Computed values

r2SCAN predicts that Sr2LaGaS5 [Pna21] has a formation energy of -2.0 eV/atom.
r2SCAN+rVV10 predicts that ScTa3N6 [Ia-3] has a formation energy of -1.5 eV/atom.
r2SCAN predicts that CsFeMoO5 [Pnna] has a formation energy of -2.0 eV/atom.
r2SCAN predicts that monoclinic Ti$_{4}$In$_{3}$B$_{2}$ [Pm, monoclinic] has a formation energy of -0.5 eV/atom.
r2SCAN+rVV10 gives monoclinic ScSbSe$_{2}$ [P2$_{1}$/m, monoclinic] a formation energy of -1.2 eV/atom.
r2SCAN+U predicts that Cr2V2O7 [P-1] has a formation energy of -2.4 eV/atom.
r2SCAN+U predicts that orthorhombic YMnInO$_{5}$ [Pnma, orthorhombic] has a formation energy of -2.5 eV/atom.
r2SCAN gives orthorhombic Cu$_{2}$VO$_{5}$ [Pnnm, orthorhombic] a formation energy of -1.4 eV/atom.
r2SCAN predicts that monoclinic Y$_{2}$CoTi$_{2}$N$_{5}$ [C2/m, monoclinic] has a formation energy of -1.6 eV/atom.
r2SCAN predicts that trigonal Hf$_{2}$NbFe [P$\bar{3}$m1, trigonal] has a formation energy of 0.0 eV/atom.
r2SCAN+rVV10 gives RuAu3P3 [P21/c] a formation energy of -0.3 eV/atom.
r2SCAN gives monoclinic ZrTiCr$_{2}$Ge$_{2}$ [P2$_{1}$/m, monoclinic] a formation energy of -0.5 eV/atom.
r2SCAN+rVV10 gives rhombohedral ScAg$_{3}$GaBi$_{3}$ [R3m, rhombohedral] a formation energy of 0.0 eV/atom.
r2SCAN gives monoclinic PdB$_{3}$ [C2/m, monoclinic] a formation energy of 0.2 eV/atom.
r2SCAN gives orthorhombic CoVN$_{2}$ [Pna2$_{1}$, orthorhombic] a formation energy of -0.5 eV/atom.
r2SCAN+rVV10 gives Ti3Cu3Sb4 [P4/mmm] a formation energy of -0.1 eV/atom.